DFT results

With r²SCAN + T-matrix and Boltzmann transport, we obtain for a substitutional Cr impurity at the Ga site in β-Ga<sub>2</sub>O<sub>3</sub> (C2/m) (octahedral Ga site, charge +1, 2 unpaired electrons, no free-carrier scattering, 1e20 defects/cm³, axes b < c < a) (remark: this method missed its lab check on dopants that give free carriers; the defect's scattering is probably a little low; leaves out scattering by the defect's spin or reorientation; the change in the bonds probably reaches beyond the atoms calculated) a lattice thermal conductivity κ<sub>lat</sub> in the [100] direction at 300 K of 13.0 W/(m K), a κ<sub>ph</sub> (∥ b, T = 300 K) of 20.5 W/(m K) and a lattice thermal conductivity perpendicular to the ab plane at 300 K of 16.9 W/(m K).

With harmonic transition-state theory on r²SCAN+rVV10//rev-vdW-DF2, we obtain for fluorine-assisted activation H<sub>2</sub>* + F* → HF* + H* on Mo(321) precovered with 10.8 F per nm² (1.11 nm² cell) (remark: the same calculation in rev-vdW-DF2 missed its lab check on clean surfaces' barriers) a log10 of the forward rate constant in s⁻¹ at 200 °C, per site at unit coverages of 0.9, a log10 of the forward rate constant in s⁻¹ at 300 °C, per site at unit coverages of 2.5, a log10 of the forward rate constant in s⁻¹ at 400 °C, per site at unit coverages of 3.6 and a log10 of the backward rate constant in site⁻¹ s⁻¹ at 300 °C and unit coverages of 7.1.

Calculations on a substitutional P impurity at the C site neighboring the C vacancy in 4H-SiC (on the hexagonal site of C and the quasi-cubic site of C, net spin 0 μB at charge +1 and 1 μB at charge 0) with r2SCAN (remark: one charge is never the lowest (negative U); such barriers missed their lab check, and real ones can be far lower) yield a Marcus barrier for electron capture in charge state +1 of 0.02 eV and a Marcus-theory energy barrier to hole capture, initial charge 0 of 0.65 eV.

Calculations on a substitutional W impurity at the Pb site in PbZrO<sub>3</sub> (Pbam) (on the 4h site with 8 O neighbours at a mean 2.73 Å) with HSE06 (remark: spin-orbit coupling matters here, and is left out; less sure for a partly filled d or f shell; the host's gap is unsure) yield an ε(4+/2+) − E<sub>v</sub> of 2.39 eV, an E<sub>c</sub> − ε(4+/2+) of 1.53 eV, an ε(−/2−) − E<sub>v</sub> of 3.30 eV, an E<sub>c</sub> − ε(−/2−) of 0.63 eV, an ε(2−/4−) − E<sub>v</sub> of 3.39 eV and an E<sub>c</sub> − ε(2−/4−) of 0.54 eV.

With HSE06, we obtain for a substitutional Sc impurity at the Al site neighboring the Al vacancy in AlN (in its lowest form at each charge) (remark: not checked against measurements) an E<sub>f</sub>(strained) − E<sub>f</sub>(unstrained) for q = -1 at E<sub>F</sub> = E<sub>VBM</sub>, hydrostatic ΔV/V<sub>0</sub> = -1.5% of 192 meV, an E<sub>f</sub>(strained) − E<sub>f</sub>(unstrained) for q = -1 at E<sub>F</sub> = E<sub>VBM</sub>, hydrostatic ΔV/V<sub>0</sub> = +1.5% of -208 meV, a strain-induced shift in formation energy under -2% in-plane biaxial strain on (001), q = -1, E<sub>F</sub> = E<sub>VBM</sub> of 747 meV, a strain-induced shift in formation energy under +2% in-plane biaxial strain on (001), q = -1, E<sub>F</sub> = E<sub>VBM</sub> of -906 meV, a change in defect formation energy at -1% strain under uniaxial stress along [100] for charge state -1, most favorable orientation, Fermi level at the VBM of 142 meV and a change in defect formation energy at +1% strain under uniaxial stress along [100] for charge state -1, most favorable orientation, Fermi level at the VBM of -162 meV.

Calculations on a substitutional Be impurity at the Ga site neighboring the As vacancy in GaAs (charge +1, spin 1/2, about Cs symmetry, nucleus: As with 4 Ga at 2.45 to 2.46 Å, 6.19 Å from the atom with the most spin) with r²SCAN on HSE06 geometries (remark: this charge is never the stable one) yield a C<sub>Q</sub>(⁷⁵As) of -4.12 MHz and a local spin population from Voronoi analysis of 0.014 electrons.

With PBEsol, we obtain for rutile TiO<sub>2</sub> with 2 Ti replaced by Al and 1 by Mo in a supercell of 8 formula units (lowest arrangement found, stress-free, space group C2, the ideal rutile cell's axes a ≤ b) (remark: not checked against measurements; functionals give different space groups) a unit-cell edge length a of 4.559 angstrom, a cell length b of 4.559 angstrom, a lattice parameter c of 2.927 angstrom, a formula-unit volume of 30.41 Å3 and a maximum lattice angle deviation from 90° of 1.5 deg.

With r2SCAN, we obtain for polar orthorhombic (Pca21) HfO2 with La on 6.25% of the cation sites, compensating vacancies on 1.56% of the O sites and uncompensated vacancies on 3.12% of the O sites (stress-free, one quasi-random Hf30La2O61 cell, uniform polarization reversal with oxygen crossing the cation planes, through Pbcm) (remark: not checked against measurements; an electronic state is unsure) an energy difference between the reversed and initial states at fixed dopant positions of 7.7 meV per formula unit and a spontaneous polarization P<sub>s</sub> (half the switched charge along c) of 71.8 μC cm⁻².

With transition-state theory on HSE06-D3(BJ)//r²SCAN+rVV10, we obtain for the etch step F2(g) → F (on the site's own Si and its neighbour Si) + F (on the site's own Si), with the surface's Si-Si parted (the first reaction of F2 near the Si-Si back bond of (*Si)(*SiF)SiF2; once the site has reacted with 1 F2) on Si(110):F (1 F per top Si) (1.25 nm² cell) (remark: r2SCAN+rVV10 missed its lab check on barriers; another bond may react more easily) a log base 10 of the number of barrier crossings per second per open site from the gas at 25 °C and 1 Torr of 0.6, a log base 10 of the number of barrier crossings per second per open site from the gas at 250 °C and 1 Torr of 1.8 and a log base 10 of the number of barrier crossings per second per open site from the gas at 600 °C and 1 Torr of 2.7.

With PBEsol, we obtain for Si_Hf at the (011) twin boundary in monoclinic HfO<sub>2</sub> (charge 0, one solute atom per 1.13 nm²) (remark: not checked against measurements; the cut leaves faces that lie above the crystal's plain ones) a Rice-Wang strengthening energy per solute atom (positive = strengthening, negative = embrittling), solute in its most stable site on either fracture surface of -0.46 eV.

Calculations on a substitutional Al impurity at the B site neighboring the N vacancy in h-BN (P6<sub>3</sub>/mmc) (at the measured lattice, charge 0, spin 1/2, about C2 symmetry, nucleus: N with 3 B at 1.45 Å, 3.13 Å from the atom with the most spin, mean of 2 alike) with r²SCAN on HSE06 geometries (remark: in a test radical the isotropic part was over 25% off the all-electron value) yield a ¹⁴N isotropic hyperfine coupling constant of 2.27 MHz and a dipolar hyperfine coupling T of ¹⁴N (A∥ = A<sub>iso</sub> + 2T) of 0.59 MHz.

With harmonic transition-state theory on r²SCAN+rVV10//rev-vdW-DF2, we obtain for hydrogen elimination from tmeda* yielding CH<sub>3</sub>N(CH<sub>3</sub>)CH<sub>2</sub>CHN(CH<sub>3</sub>)CH<sub>3</sub>* + H* on the (110) facet of Co/Si-terminated CoSi<sub>2</sub> (tmeda: tetramethylethylenediamine) (remark: the same calculation in rev-vdW-DF2 missed its lab check on barriers) a base-10 logarithm of the forward reaction rate constant in s⁻¹ at 200 °C of 6.2, a base-10 logarithm of the forward reaction rate constant in s⁻¹ at 300 °C of 7.6, a base-10 logarithm of the forward reaction rate constant in s⁻¹ at 400 °C of 8.7, a log10 of the backward rate constant in site⁻¹ s⁻¹ at 300 °C and unit coverages of 2.3 and a log10 of the probability of reaction per surface impingement from the gas at 300 °C of 0.0.

Calculations on a C atom (in C9H21O3Ti; bonded to H, O and 2 C; C-O 1.41 Å, C-C 1.52 Å) of the adsorbed product of the step Ti(OiPr)4 → Ti(OiPr)3* + OiPr* on bare TiO<sub>2</sub> anatase (101) surface (coverage 0.86 per nm²) with r²SCAN ΔSCF on r²SCAN+rVV10 geometries (remark: not checked against measurements; the product may have lower forms) yield a core-level C 1s binding-energy shift (relative to C bonded to H, O and 2 C in gaseous Ti(OiPr)4) of 0.78 eV, an initial-state part of the C 1s shift (relative to C bonded to H, O and 2 C in gaseous Ti(OiPr)4) of 1.81 eV and a final-state (screening) part of the C 1s shift (relative to C bonded to H, O and 2 C in gaseous Ti(OiPr)4) of -1.03 eV.

With HSE06, we obtain for a substitutional Cl impurity at the O site neighboring a substitutional Mg impurity at the Zr site in monoclinic ZrO<sub>2</sub> (charge -2, spin 1/2, on the O site with 3 Zr at a mean 2.09 Å, about C1 symmetry, nucleus: Cl with 1 Mg at 2.35 Å and 2 Zr at 2.48 to 2.53 Å, part of the defect, 2.48 Å from the atom with the most spin) (remark: the isotropic part lacks core polarization; in a test radical the isotropic part was over 25% off the all-electron value) a smallest-magnitude principal value of the ³⁵Cl hyperfine tensor of -0.03 MHz, a principal component of A(³⁵Cl) with the second-largest magnitude of -1.58 MHz and a chlorine-35 hyperfine interaction principal value of greatest magnitude of -2.22 MHz.

With HSE06 on r²SCAN geometries, we obtain for an In atom (bonded to 6 O; 2.62 Å from the defect) at interstitial H (charge +1; as a hydroxyl; nearest metals Ga at 2.4 Å, In at 2.6 Å, Ga at 2.8 Å, Ga at 2.9 Å and In at 3.0 Å) in amorphous indium gallium oxide with an atomic In:Ga ratio of 2:1 (remark: such values missed their lab check, which had only other elements; a learned potential made the glass) a ¹¹⁵In NQCC (C_Q) of -113 MHz.

Calculations on the reaction 2 Ru(Me-amd)2(CO)2(g) + Si3H8(g) → Ru2Si3(s) + 4 CH3NCCH2(g) + 4 HCN(g) + 4 CO(g) + 10 H2(g) (Me-amd: N,N'-dimethylacetamidinate) with ωB97M(2) with measured sublimation enthalpies and rev-vdW-DF2's formation energy of the solid (remark: the same calculation in ωB97M-V missed its lab check) yield a reaction enthalpy ΔH at T = 298 K of 11.16 eV.